Calculated properties

crystal	symmetry	system	theory	workfunction [eV]
Ta7Ni18Pd3	P21/m	(001) surface, no spin	DFT (r2SCAN)	5.00
PuS2	P-3m1	(0001) surface	r2SCAN+rVV10	6.10
MgLi4Si2	R-3m	(10-17) surface	r2SCAN+rVV10	3.18
ZrC53	F-43m	(110) surface	DFT (r2SCAN)	4.40
Cu2AgO4	P21/c	(100) surface	DFT (r2SCAN)	6.04
Al7Pt3	Im-3m	(211) surface	DFT (r2SCAN)	4.24
FeNiSi2	P21	(10-1) surface	DFT (r2SCAN)	5.02
Sm18Si4As17	R-3m	(0001) surface	DFT (r2SCAN)	4.88